Simulation summary

Q: What does r2SCAN+U+rVV10 give for tetragonal BrCl2CrTl (P4/mmm)?
A: The Cr atomic magnetic moment μ(Cr) is 3.53 μB.

Task: estimate the r2SCAN+rVV10 result for monoclinic CaRb2Se4U (P2/m).
Answer: U atomic magnetic moment μ(U) 2.01 μB

Task: estimate the DFT (r2SCAN) result for FePt6Zn (P4/mmm).
Answer: Fe atomic magnetic moment μ(Fe) 3.56 μB

Task: estimate the r2SCAN+U result for monoclinic BaCoF6Zn (C2/c).
Answer: Co atomic magnetic moment μ(Co) 2.64 μB

Q: What does r2SCAN+rVV10 give for monoclinic Cl6HgIr (C2)?
A: The Ir atomic magnetic moment μ(Ir) is 0.46 μB.

Task: estimate the r2SCAN+rVV10 result for monoclinic K3LaPu2S6 (C2/m).
Answer: Pu atomic magnetic moment μ(Pu) 4.74 μB

Q: What does DFT (r2SCAN) give for monoclinic CoCu2Y8 (C2/m)?
A: The Co atomic magnetic moment μ(Co) is 1.53 μB.

Task: estimate the DFT (r2SCAN) result for tetragonal Cu2Ge4VZr (P4mm).
Answer: V atomic magnetic moment μ(V) 0.14 μB

Q: What does DFT (r2SCAN) give for cubic Fe4NiW (F-43m)?
A: The W atomic magnetic moment μ(W) is -0.93 μB, the Fe atomic magnetic moment μ(Fe) is 2.22 μB and the Ni atomic magnetic moment μ(Ni) is 0.41 μB.

Task: estimate the DFT (r2SCAN) result for FeCo5 (C2/m).
Answer: Fe atomic magnetic moment μ(Fe) 2.99 μB

Q: What does DFT (r2SCAN) give for tetragonal AlCo6Si (P4/mmm)?
A: The Al atomic magnetic moment μ(Al) is -0.06 μB and the Si atomic magnetic moment μ(Si) is -0.05 μB.

Task: estimate the r2SCAN+U result for trigonal Ba3Fe2NbO9 (P-3m1).
Answer: Fe atomic magnetic moment μ(Fe) 3.82 μB and Nb atomic magnetic moment μ(Nb) 0.03 μB

Q: What does r2SCAN+rVV10 give for monoclinic NpPu2Rb3Se6 (C2/m)?
A: The Np atomic magnetic moment μ(Np) is 3.73 μB and the Pu atomic magnetic moment μ(Pu) is 4.86 μB.

Q: What does DFT (r2SCAN) give for monoclinic CeCuS2 (P21/c)?
A: The Ce atomic magnetic moment μ(Ce) is 0.99 μB.

Task: estimate the DFT (r2SCAN) result for orthorhombic Al6Fe6Hf (Immm).
Answer: Hf atomic magnetic moment μ(Hf) -0.18 μB

Q: What does DFT (r2SCAN) give for TiCoNiIr (Pmmm)?
A: The Ti atomic magnetic moment μ(Ti) is -0.31 μB, the Co atomic magnetic moment μ(Co) is 1.61 μB, the Ni atomic magnetic moment μ(Ni) is 0.20 μB and the Ir atomic magnetic moment μ(Ir) is 0.24 μB.